amorphous Y2Si2O7, one H2O molecule, at one cell's bottleneck, in a ring of 3 Y, 3 Si and 6 O atoms, centred 1.95 Å from the nearest atom of the undisturbed glass, closest contact H to O 1.47 Å
functional: transition-state theory on r2SCAN+rVV10
remark: not checked against measurements; a learned potential made the glass; for the intact gas, which may also react with the glass; a lower path may be missing; uncertain by an order of magnitude or more; a real film may be far more permeable
log10 of that cell's dilute-gas permeability in mol/(m s Pa) at 200 °C: -26.4
log10 of that cell's dilute-gas permeability in mol/(m s Pa) at 400 °C: -23.4
log10 of that cell's dilute-gas permeability in mol/(m s Pa) at 900 °C: -20.2

Al-substituted wurtzite Zn0.67Mg0.33O (cation-site fraction 4.17%) with compensating cation vacancies (cation-site fraction 2.08%), cell relaxed to zero stress, single Zn29Mg16Al2O48 SQS, lowest-energy polarization inversion path found with no imposed uniformity, 48 f.u.
functional: HSE06 on r2SCAN+rVV10 geometries
remark: not checked against measurements
polarization reversal barrier: 52.2 meV per formula unit

amorphous In-Ga-Zn oxide (In:Ga:Zn = 1:1:2), O atom (bonded to 1 Ga and 3 Zn; 2.88 Å from the defect) at an O vacancy with one H 2.2 Å away (charge -1; as H on metal; the missing O was bonded to 2 Ga and 1 Zn; the metals nearest to the vacant site are Ga at 1.6 Å, Zn at 1.7 Å, Ga at 2.7 Å, Zn at 3.1 Å and Zn at 3.2 Å)
functional: LAK on r2SCAN geometries
remark: such values missed their lab check; a learned potential made the glass; metals trap two of the electrons, and in HSE06 such forms are almost never as stable as charge +1; includes a lasting rearrangement of the glass
¹⁷O QCC (C_Q): -2.87 MHz

Si–Ge bond cleavage in SiH3-GeH3 (a cluster model of SiGe) by aqueous F⁻ in the presence of NH4⁺, reactants plus 3 explicit H2O, preformed etchant complex conc. 1 M, associative mechanism
functional: LC-ωPBE-D3(BJ)/SMD//B3LYP-D4
remark: this method missed its lab check; no saddle was found, so a constrained structure stands in for it
Gibbs free energy of TS2 (Si–Ge bond cleavage) relative to the separated reactants at 25 °C: 86.7 kJ mol⁻¹
free energy of the Si–O bond-forming transition state TS3 relative to the isolated reactants at 25 °C: 91.6 kJ mol⁻¹

HCOO on Cl/Ir(111) at an Cl precoverage of 7.8 atoms/nm², cell cross-section 1.03 nm^2
functional: rev-vdW-DF2
remark: the search may have missed a lower arrangement of the layer
net atoms-in-molecules (AIM) charge of the adsorbate: -0.42 e
Δφ on adsorption: -0.21 eV
highest harmonic wavenumber of the adsorbate: 3004 cm-1

Ru(0001) with a quarter monolayer of atomic oxygen adsorbed at hcp hollows in a (2×2) arrangement, C atom (bonded to 3 H and C; one of 2 alike) of intact adsorbed HNEt2, adsorbate coverage of 0.99 per nm²
functional: r2SCAN on r2SCAN+rVV10 geometries
ground-state Bader charge of C: -0.01 e
max–min spread in initial-state C 1s chemical shifts among like atoms: 0.21 eV

Si(100)-(2×1), with one NH2 and one H on each dimer, and every NH2 on the same side of the row, surface Si atom (bonded to N and 2 Si, and to O of the adsorbate; 1.5 Å below the adsorbate-free surface's top heavy atom) beside reacted hexafluoroacetylacetone (enol) (inserted into a surface Si-Si bond), coverage 0.85 per nm²
functional: HSE06 ΔSCF on r2SCAN+rVV10 geometries
remark: its lab check passed, but had no case like this; other products may be lower
Si 2p3/2 binding energy (referenced to the vacuum level of the adsorbate-free surface, calibrated to one measured line): 105.00 eV
Si 2p3/2 CLS relative to the substrate component: 1.64 eV

elementary step *SiBr2Cl → *SiBrCl + *Br on tetragonal-phase MoSi2(110) with mixed Mo/Si termination
functional: RPBE//rev-vdW-DF2
activation energy from the adsorbed reactant: 0.08 eV